First-principles data

GGA-PBEsol run on tetragonal polymorph of Hf₀.₅Zr₀.₅O₂ (P42/nmc) with cerium replacing 6.25% of the host cations, -3% biaxial strain relative to the polar phase's (001) plane, lowest-energy orientation for this phase, one Hf₁₅Zr₁₅Ce₂O₆₄ SQS cell (remark: not checked against measurements) finished: pseudocubic short-axis length = 4.909 Å, length of the middle pseudocubic axis = 5.103 Å, longest edge of the pseudocubic cell = 5.235 Å